{"formula": "LaAg3Al2", "sg": "P6/mmm, #191", "xc": "rSCAN", "density of states within about 0.4 eV of the Fermi level [states/eV per atom]": 0.523}
{"formula": "LaCoNiAs2", "sg": "F222, #22", "xc": "PBEsol+SOC", "magnetic moment [μB/atom]": 0.12}
{"formula": "CaCu2Sn2", "sg": "C2/m", "case": "-0.5% uniaxial strain along [001]", "xc": "DFT-r2SCAN", "longest distance from Ca to its first shell of neighbours [Å]": 3.831, "mean transverse strain [%]": 0.171}
{"formula": "HfZrCO", "sg": "R3m, #160", "xc": "DFT-PBEsol", "elastic constant C33 [GPa]": 435.4, "elastic constant C44 [GPa]": 87.97, "Drude plasma energy (mean over directions) [eV]": 2.012, "Drude plasma energy (in the basal plane) [eV]": 2.185, "Drude plasma energy (along c) [eV]": 1.611, "resistivity times mean free path, ρλ (mean over directions) [10⁻¹⁶ Ω m²]": 47.34}
{"formula": "HgGa4P4S", "sg": "R3m, #160", "xc": "SCAN", "computed band gap [eV]": 1.48}
{"formula": "diindium trisulfide", "sg": "R-3c, #167", "case": "biaxial ε∥ = +0.5%, (10-10) plane", "xc": "DD-r2SCANH", "computed band gap [eV]": 1.73, "experimental value": "unstrained In2S3 (β, I41/amd): band gap 2.0 eV"}
{"formula": "BaSr3Hf4O12", "sg": "P4/mmm, #123", "case": "constrained to the BaSr3Ti4O12 lattice", "xc": "DFT-HSE06", "computed band gap [eV]": 5.47}
{"formula": "Sc2Al3Ge", "sg": "R-3m", "xc": "DFT-PBEsol", "remark": "without LO-TO splitting", "highest zone-center phonon [cm-1]": 458}
{"formula": "Zn6S2TeSe3", "sg": "P1, #1", "case": "uniaxial strain ε = +0.75% along [001]", "xc": "optB86b-vdW", "computed smallest direct gap [eV]": 1.257}
{"formula": "CuAuZnGeSe4", "sg": "I-4, #82", "xc": "TPSSh", "volume [Å³/atom]": 23.3}
{"formula": "HfMnIrRh", "sg": "F-43m, #216", "xc": "DFT-PBEsol", "elastic Debye temperature [K]": 291.1}
{"formula": "Ca4SiGe", "sg": "R-3m, #166", "xc": "DFT-r2SCAN", "density [g/cm³]": 2.347, "mean distance to the nearest neighbour [Å]": 3.105, "lattice constant a [Å]": 5.074, "lattice constant c [Å]": 24.85, "mean distance from the Ca site to its 4 nearest neighbours [Å]": 3.107}
{"formula": "SnPbGe3Si3", "sg": "Pm", "xc": "DFT-PBEsol", "mean distance from Ge to its 4 nearest neighbours [Å]": 2.500}
{"formula": "ScNiAs", "sg": "F-43m, #216", "xc": "LDA (VWN)", "hole mass (harmonic mean over directions) [m_e]": 0.299}
{"formula": "Ag4InGaO8", "sg": "I-4, #82", "xc": "DFT-PBEsol", "volume [Å³/atom]": 11.5}
{"formula": "Ge2Si3C3", "sg": "P3m1, #156", "case": "+4.5% [11-20]/[1-100] shear strain", "xc": "DFT-r2SCAN", "lowest optical phonon at the zone centre (negative if imaginary) [cm⁻¹]": 70.69}
{"formula": "YV2Sn2", "sg": "I4/mmm, #139", "case": "constrained to the YV2Ge2 lattice", "xc": "DFT-r2SCAN", "lowest optical phonon at the zone centre (negative if imaginary) [cm⁻¹]": 79.81}
{"formula": "lutetium nickel borocarbide", "sg": "I4/mmm, #139", "xc": "AM05", "volume [Å³/atom]": 10.3}
{"formula": "In2TiF6", "sg": "C2/m", "case": "+1.5% shear strain between [001] and [010]", "xc": "DFT (LDA)", "shear stress [GPa]": 0.045}
{"formula": "Mg3Pt2Au", "sg": "P4/mmm, #123", "case": "biaxial ε∥ = -1.5%, (110) plane", "xc": "r2SCAN-L", "density of states within about 0.2 eV of the Fermi level [states/eV per atom]": 0.259, "energy relative to the unstrained cell [meV/atom]": 5.000, "mean in-plane stress, positive in tension [GPa]": -2.911}
{"formula": "Ti4Si3GeTe4", "sg": "I-42m, #121", "xc": "AM05", "remark": "doubtful: the average over energy may be far from the value at the Fermi level itself, and can even change the other way", "density of states within about 0.4 eV of the Fermi level [states/eV per atom]": 0.332}
{"formula": "Ti6MoWCo4", "sg": "I4/mmm, #139", "xc": "revTPSS", "remark": "doubtful: it includes the strain energy of another functional's geometry", "formation energy [eV/atom]": -0.26}
{"formula": "IrCd2", "sg": "Fm-3m, #225", "xc": "SCAN", "formation energy [eV/atom]": 0.35}
{"formula": "HfPdGa", "sg": "P-6m2, #187", "xc": "DFT-HSE06", "remark": "without LO-TO splitting", "highest zone-center phonon [cm-1]": 227}